Simulation summary

compound & space group & system & functional & result \\
\hline
AlBP2 & P-4m2 & at 12 GPa & HSE & calculated Eg^dir 1.349 eV \\
Ca2PdNiZn & Imm2 & +3% biaxial strain in the (001) plane & PET-OMat-S (machine-learned potential) & lowest optical phonon frequency at Γ (imaginary shown as negative) 93.91 cm-1 \\
NbZrCN & R3m & on the lattice of VZrCN & rSCAN & electronic DOS in a window of about ±0.2 eV centered on the Fermi energy 0.291 states/eV per atom; Fermi velocity averaged over the Fermi surface 7.555 10⁵ m/s \\
orthorhombic PtSi & - & -1.5% (100) biaxial strain & mBEEF & electronic DOS in a window of about ±0.2 eV centered on the Fermi energy 0.221 states/eV per atom; total energy per atom referenced to zero strain 7.199 meV per atom; average of the two in-plane principal stresses (tension taken as positive) -5.332 GPa \\
CdCaSe2 & P4/mmm & - & vdW-DF-cx & atomic volume 24.5 Å³ per atom \\
Al3Ga3P4As2 & Pmm2 & - & r²SCAN & atomic volume 21.2 Å³ per atom \\
FePdOTe & P4/nmm & -1% strain applied along the [110] axis & PBEsol+DMFT & maximum long-time d-shell magnetic moment in the paramagnetic phase 3.083 μ_B; maximum instantaneous local moment of a d shell 3.230 μ_B \\
Al3In5As8 & Cm & - & r²SCAN & ΔEf -0.47 eV/atom \\